DFT results

DFT-HSE06 run on hexagonal La2O3 (space group P-3m1), Ge on La's site next to N on O's site, in its lowest form at each charge (remark: not checked against measurements) finished: lowest principal value of the force dipole tensor at defect charge q = +2, Fermi level at the top of the valence band (positive when it dilates the crystal) = -8.9 eV, elastic dipole P_mid (intermediate eigenvalue, positive for outward expansion of the crystal), charge +2, EF = VBM = -1.1 eV, maximum principal elastic dipole, charge +2, EF − E_VBM = 0 (positive for expansion) = 5.2 eV
optB88-vdW on rev-vdW-DF2 geometries run on clean Pd(111) single-crystal surface, ordered monolayer of the thiol C8H18S (R-SH → RS* + ½ H2, R = octyl) (remark: not checked against measurements; r2SCAN+rVV10's magnetism here may be an artefact; a small difference, which magnifies errors) finished: differential reaction energy per molecule from 3.81 to 4.36 molecules/nm² (negative = favorable) = -1.7 eV, differential reaction energy per molecule from 4.36 to 5.09 molecules/nm² (negative = favorable) = -1.3 eV
DFT-PBEsol run on tetragonal P42/nmc ZrO2 with Y and V substituting 6.25% and 6.25% of the cations, respectively, fully relaxed Zr28Y2V2O64 supercell, one special quasi-random structure (remark: not checked against measurements) finished: shortest cell edge in the pseudocubic setting = 5.077 Å, median of the three pseudocubic lattice parameters = 5.108 Å, longest pseudocubic lattice parameter = 5.174 Å
r²SCAN+rVV10 run on otherwise H-terminated Si(001)-2×1, gain peak (mostly the scissor of NH2 bonded to Ge) in the infrared difference spectrum (after less before, reacting groups only, field normal to the surface, 20 cm-1 line width) of the step NH3(g) → NH2* + H* (at the two atoms of one dimer (bare Ge and bare Ge)), computational cell 2.4 nm² in area (remark: not checked against measurements; the product may have lower forms) finished: IR band strength gained per cell, quoted for a single line with the same peak height = 2.4 km/mol
rev-vdW-DF2 run on clean Mo(110) single-crystal surface, ordered monolayer of the carboxylic acid C7H5F9O2 (R-COOH → RCOO* + ½ H2, R = 1H,1H,2H,2H-perfluorohexyl), molecules packed at 2.38 per nm², 1 to a cell (remark: this kind of calculation missed its lab check; such tilts were far too large; a carboxylate has bent over, and binds through its carbon too) finished: tilt angle of the tails relative to the surface normal = 62 degrees
DFT-r2SCAN run on an As dangling bond (backed by two Ga and one As) near the interface of Al2O3 on As-terminated GaAs(001), 1.6 Å into the GaAs from interface 2, the lower As-terminated (001) face of GaAs against Al2O3, total charge 0, reaction: among the atoms of As-H + HF, a step that breaks As-H, As-H, Ga-As and Al-F and forms As-As, As-H, Ga-H, Al-F, O-Al and Al-F (remark: one path at one site in one model; a more direct path may be much lower; an end point may not be fully relaxed; more than one step, with one saddle converged; the path dips below its start; only H's modes are counted, with one too many at the saddle; not checked against measurements) finished: zero-point energy correction to the forward activation energy, with hydrogen = -0.026 eV, zero-point energy of the transition state minus that of the reactant state, with deuterium = -0.018 eV, zero-point contribution to the barrier of the back reaction with hydrogen = -0.012 eV, zero-point energy correction to the reverse barrier for deuterium = -0.009 eV, ZPE correction to the reaction energy (H) = -0.013 eV, ΔE_ZPE (reaction, D) = -0.010 eV
r²SCAN on r²SCAN+rVV10 geometries run on AlN(10-10), with one OH on each top Al and one H on each top N, surface O atom (bonded to H and Al, and to Si of the adsorbate; donating an H bond to O; level with the adsorbate-free surface's top heavy atom) beside intact adsorbed SiH2Cl2, coverage 1.08 per nm² (remark: the surface is metastable, as it has a lower form) finished: O Bader charge (ground state) = -1.59 e, Bader charge on O in the core-hole state, including the charge of the hole = -0.94 e
r²SCAN+rVV10 run on dimerized Si0.5Ge0.5(100)-(2×1) with all dimer atoms singly capped by fluorine, etch step (*Ge)(*Si)(*SiF)GeF + HF(g) → (*Si)(*SiF)GeF2 + *GeH (HF breaking the Ge-Ge back bond), at the reacting Ge, whose initial neighbours F, Si, Si and Ge sit at 1.75, 2.40, 2.47 and 2.43 Å, with cleavage of the 2.43 Å bond, lateral cell area 1.22 nm² (remark: its k-points omit Γ, so the gap may be too wide; one random arrangement of the alloy) finished: position of the slab's highest filled level prior to reaction, with the vacuum level set to zero = -7.05 eV, vacuum-aligned LUMO level of the starting slab = -5.64 eV